BiTeI (bismuth telluroiodide) in P2₁/m, no. 11 | r2SCAN+rVV10 | nearest neighbours (Bi–Te): 3.03 Å | nearest neighbours (Bi–I): 3.28 Å